Calculated properties

At the hybrid DFT (HSE06) level, a defect pair of an aluminum-on-zirconium substitution and interstitial hydrogen in HfZrO₄ (Pc) (N↑ − N↓ equivalent to 1 μB at q = +1 and 0 μB at q = 0) (remark: the same atoms are lower as another defect; the host itself traps this carrier about as well) shows a donor level (+/0) above E_v of 0.51 eV and a donor level (+/0) below E_c of 5.11 eV.
According to DFT (r2SCAN), an O atom (bonded to 1 Ga and 2 Zn at 1.83 to 1.94 Å) in amorphous Ga-Zn mixed oxide with a molar Ga-to-Zn ratio of 1:2 (pristine structure from quench run 7) (remark: such values missed their lab check; a learned potential made the glass) has a ¹⁷O quadrupole coupling constant (C_Q) of 5.49 MHz and an electric field gradient asymmetry parameter of 0.37.
According to dielectric-dependent range-separated hybrid r²SCAN, an adatom of Al on free-standing monolayer SnO (remark: the defect holds the carrier little better than the perfect sheet does; the same atoms are lower as another defect; an unsure charge correction; such values missed their lab check) has a double acceptor level (-/2-) above E_v of 5.14 eV, a double acceptor level (-/2-) below E_c of 0.48 eV and a Fermi-level position of the -1/-2 charge-state transition, with the vacuum level as zero of -1.91 eV.
According to DFT (r2SCAN), near-interfacial O_i defect in an a-HfO₂/a-InGa₃Zn₂O₈ stack (1.1 Å into the amorphous InGa3Zn2O8 from interface 1, bonded to 1 Hf + 1 O at charge +2, bonded to 1 Ga + 1 Hf + 1 In at charge -2, Fermi level at the VBM of amorphous InGa3Zn2O8, against O2 molecules) (remark: one site in one model; not checked against measurements) has a formation energy, charge state +1 of 0.21 eV and a formation energy, charge state 0 of 0.84 eV.
According to r²SCAN+rVV10, AlN:Ca,Zr (16.7 and 16.7 cat%, respectively), layered hexagonal structure with the layers fixed flat (in-plane lattice fixed to that of wurtzite (0001) at +3% biaxial strain, one Al₃₂Ca₈Zr₈N₄₈ special quasirandom structure) has an effective coordination number (ECN) of N of 3.7 and an average length of bonds to N of 1.975 Å.
At the DFT (r2SCAN) level, Mg on Sc's site in cubic Sc2O3 (Ia-3) (on the Sc site with 6 O neighbours at a mean 2.12 Å, net spin 2 μB at charge +1 and 1 μB at charge 0) (remark: the same atoms are lower as another defect; one charge would lose its carrier to a band; such values missed their lab check) shows an effective vibrational energy ħΩ of the charge +1 state along the +1/0 configuration coordinate of 26 meV, an E_rel (q = 0, from the q = +1 geometry) of 0.64 eV, a Huang–Rhys factor in charge state 0, starting from the geometry of charge state +1 of 11, an effective vibrational energy ħΩ of the charge 0 state along the +1/0 configuration coordinate of 48 meV and a photoluminescence linewidth at 0 K for recombination of a conduction-band electron with the defect in charge state +1 of 0.43 eV.
At the PBEsol on HSE06 geometries level, a mercury-on-silicon substitution in β-Si₃N₄ (P6₃/m) (charge +1, spin 3/2, about C1 symmetry, nucleus: Si with 4 N at 1.71 to 1.74 Å, 1.74 Å from the atom with the most spin, the higher in isotropic coupling's size of 2 such) (remark: the ground state is unsure; the isotropic part lacks core polarization) shows a ²⁹Si isotropic hyperfine coupling constant of 6.42 MHz and a ²⁹Si anisotropic hyperfine parameter b (with A∥ = a + 2b) of -0.24 MHz.
At the HSE06 on r²SCAN geometries level, an O atom (bonded to 3 In and 1 Ga; to 3 In without the defect; 2.19 Å from the defect) at an O vacancy holding two H (charge 0; as two H on metals; the missing O was bonded to 2 In and 1 Ga; nearest metals Ga at 1.7 Å, In at 2.2 Å, In at 2.2 Å, In at 3.6 Å and Ga at 3.7 Å) in amorphous In-Ga oxide (In:Ga = 1:1) (remark: such values missed their lab check; a learned potential made the glass) shows a ¹⁷O quadrupole coupling constant (C_Q) of 2.05 MHz.